Calculated properties

[r2SCAN meta-GGA] low-density non-crystalline InGaZnO4 (mass density 5.24 g/cm³), O atom (bonded to 2 In and 1 Zn; 2.82 Å from the defect) at interstitial H (charge +1; as a hydroxyl; nearest metals Ga at 2.5 Å, Zn at 2.7 Å, In at 2.9 Å, Ga at 3.0 Å and In at 3.0 Å) (remark: not checked against measurements; a learned potential made the glass; without the cell's charged background, about 0.2 eV higher per unit of positive charge; with the core hole its sign may differ): initial-state O 1s core-level binding energy shift relative to the O average in the defect-free film = -0.10 eV, change in the atom's initial-state O 1s binding energy on introducing the defect = 0.14 eV
[r2SCAN meta-GGA] a-InGaZnO (In:Ga:Zn = 2:1:2), O atom (bonded to 3 In and 1 Zn; 3.92 Å from the defect) at interstitial H (charge -1; as H on metal; nearest metals In at 1.8 Å, In at 2.0 Å, In at 3.0 Å, Ga at 3.0 Å and Zn at 3.2 Å) (remark: not checked against measurements; a learned potential made the glass; usually not the lowest form at this charge; without the cell's charged background, about 0.2 eV higher per unit of positive charge; with the core hole its sign may differ): initial-state O 1s core-level binding energy shift relative to the O average in the defect-free film = 0.01 eV, change in the atom's initial-state O 1s binding energy on introducing the defect = -0.10 eV